Simulation summary

Compound, Symmetry, System, Theory, Remark, Result, observed
CdAlPS, "R3m, #160", -, r²SCAN, -, elastic Debye temperature 350.7 K, -
AgAlSiTe2Se2, "P1, #1", -, WC, -, computed band gap 1.50 eV, -
VMn2, "Fd-3m, #227", -, r²SCAN, -, Poisson's ratio (Hill average) 0.349; longitudinal speed of sound in a polycrystal 7.050 km/s; transverse speed of sound in a polycrystal 3.393 km/s; elastic Debye temperature 501.1 K, -
Fe13Ge3, "Pm-3m, #221", uniaxially strained by +1.5% along [110], CHGNet 0.3.0 (machine-learned potential), -, "energy relative to the unstrained cell -0.787 meV/atom; uniaxial stress, positive in tension -0.594 GPa", -
Cu2Al3, P-3m1, +1.6% uniaxial strain along [1-100], GGA-PBEsol, -, "density of states within about 0.2 eV of the Fermi level 0.271 states/eV per atom; energy relative to the unstrained cell 1.055 meV/atom; uniaxial stress, positive in tension 1.698 GPa", -
InMnGaCl6, P312, spins alternating (10-10) planes, HSE, doubtful: it includes the strain energy of another functional's geometry, energy relative to the ferromagnetic start 1.34 meV per Mn atom, -
ZrSnSi6C4Ge4, "Amm2, #38", -, OFR2, doubtful: it includes the strain energy of another functional's geometry, formation energy 0.21 eV per atom, -
Ca2MgAg4Al3, "P-4m2, #115", -, MACE-MPA-0 (machine-learned potential), -, shear modulus (Hill average) 15.26 GPa; Young's modulus (Hill average) 41.87 GPa; elastic constant C11 68.22 GPa; elastic constant C12 40.54 GPa; elastic constant C13 51.39 GPa; elastic constant C33 70.07 GPa, -
VMoPt14, Imm2, -, r²SCAN, -, density 19.69 g/cm³; mean distance to the nearest neighbour 2.734 Å; lattice constant a 5.510 Å; lattice constant b 9.218 Å; lattice constant c 9.557 Å; mean distance from the Pt site to its 12 nearest neighbours 2.780 Å, -
Hf2CoCu3Al2, "P3m1, #156", -, optB88-vdW, -, computed band gap 0.00 eV, -
C18H12N2Te2, "C2, #5", -, GLLB-SC, -, hole mass (harmonic mean over directions) 2.721 m_e, -
pseudobrookite Sc2TiO5, -, "(001) biaxial strain, ε = +1.6%", rigid-ion Morse (force field), -, volume 13.0 Å³ per atom, -
K2Sn4SeS7, "P1, #1", "(010) biaxial strain, ε = +3%", HSE, -, computed smallest direct gap 2.826 eV, -
Ag4SnSiS6, "Cm, #8", shear strain of +1.5% between the [100] and [010] directions, PET-MAD-S 1.6 (machine-learned potential), -, energy relative to the unstrained cell 0.165 meV/atom; shear stress 0.154 GPa, -
Ta2O5, C2/m, -, DD-r²SCANH, doubtful: a label or description may not fit the structure that was computed, computed band gap 5.75 eV, Ta2O5 (phase not stated): band gap = 3.9 eV
Pt5PbGe, "P4/mmm, #123", -, PET-OMAD-S (machine-learned potential), -, bulk modulus 190 GPa, -
yttrium disilicate, "Fd-3m, #227", -, MACE-MPA-0 (machine-learned potential), without LO-TO splitting, highest zone-center phonon frequency 738 cm⁻¹, -
C4H6N2Se2Ge, "Pmmn, #59", -, DD-r²SCANH, -, computed smallest direct gap 5.969 eV, -
MgCo2BiO6, "R3, #146", under an applied pressure of 8 GPa, r²SCAN, -, lattice constant a 5.134 Å; lattice constant c 12.71 Å; density 7.677 g/cm³; mean distance to the nearest neighbour 1.928 Å; shortest distance from Bi to its first shell of neighbours 2.177 Å; longest distance from Bi to its first shell of neighbours 2.329 Å, -
BaCoC2O6, "R-3m, #166", magnetic moments reversed on every other (0001) plane, GGA-PBEsol, -, net magnetic moment 0.00 μB per atom, -
TaF3Cl, "Pm-3m, #221", -, LAK, -, formation energy -2.51 eV per atom, -
NbTaGe, I4/mmm, -, MS2, -, density of states within about 0.2 eV of the Fermi level 0.544 states/eV per atom, -
Pd3Se2, "R32, #155", -, SCAN+rVV10, -, density of states within about 0.2 eV of the Fermi level 0.351 states/eV per atom, -
LaAlF6, "Fm-3m, #225", uniaxially strained by -2% along [110], AM05, -, "energy relative to the unstrained cell 0.992 meV/atom; uniaxial stress, positive in tension -0.872 GPa", -
Pb5SnS6, P2/m, at 4.5 GPa, BEEF-vdW, -, volume 25.4 Å³ per atom, -
Sc2AgZn, "Pmma, #51", "(001) biaxial strain, ε = +1.5%", GGA-PBEsol, -, volume 19.0 Å³ per atom, -
NiWSe4, "P2/c, #13", uniaxially strained by -0.75% along [100], HSE, -, volume 18.7 Å³ per atom, -
CO2, P42/mnm, at 2 GPa, rev-vdW-DF2, doubtful, hole mass (harmonic mean over directions) 2.429 m_e, -
Cd2SnO4, Pbam, -, GGA-PBEsol, -, shear modulus (Hill average) 47.98 GPa; Young's modulus (Hill average) 130.0 GPa; Poisson's ratio (Hill average) 0.355; longitudinal speed of sound in a polycrystal 5.305 km/s; transverse speed of sound in a polycrystal 2.515 km/s, -
CaFeOS, "Cmc2_1, #36", constrained to the CaCoOS lattice, GGA-PBEsol, -, density of states within about 0.4 eV of the Fermi level 0.600 states/eV per atom; largest spin moment on one atom 2.739 μB, -
InGa3P4, P3m1, -, PBEsol+D3(BJ), -, formation energy -0.27 eV per atom, -
Hg3CdS2Se2, "R-3m, #166", -, MACE-MPA-0 (machine-learned potential), -, volume 23.0 Å³ per atom, -